Calculated properties

HSE06 ΔSCF on r2SCAN geometries run on amorphous gallium zinc oxide with an atomic Ga:Zn ratio of 5:1, Ga atom (with a share of the trapped electrons; neighbours O at 1.86, 1.97 and 1.98 Å; nearest metal Ga at 2.51 Å; 1.26 Å from the defect) at an O vacancy (charge 0; the missing O was bonded to 3 Ga; nearest metals Ga at 1.3 Å, Ga at 1.4 Å, Ga at 3.0 Å, Ga at 3.2 Å and Ga at 3.5 Å) (remark: not checked against measurements; a learned potential made the glass; includes a lasting rearrangement of the glass) finished: core-level Ga 2p binding-energy shift (relative to its element's mean in the defect-free film) = -0.19 eV